DFT results

Calculations on substitutional Cd on the Si site in 4H-SiC [No. 186] (4H polytype, charge -1, spin 1/2, on the hexagonal site of Si, about C1 symmetry, nucleus: C with 4 Si at 1.87 to 1.89 Å, 2.87 Å from the atom with the most spin, mean of 2 alike) with r2SCAN on HSE06 geometries (remark: in a test radical the isotropic part was over 25% off the all-electron value) yield an isotropic ¹³C hyperfine coupling a of 11.4 MHz and an axial ¹³C hyperfine coupling b (A∥ = a + 2b) of 3.84 MHz.
With DD-PBE0 on HSE06 geometries, we obtain for Al at a substitutional site adjacent to Mg at a substitutional site in cubic diamond (C) (charge 0, spin 1/2, about Cs symmetry, nucleus: C with 4 C at 1.51 to 1.55 Å, 1.51 Å from the atom with the most spin, mean of 2 alike) an isotropic ¹³C hyperfine coupling a of -7.80 MHz, an axial ¹³C hyperfine coupling b (A∥ = a + 2b) of 1.01 MHz and a net spin on the atom (in its Voronoi cell) of 0.001 electrons.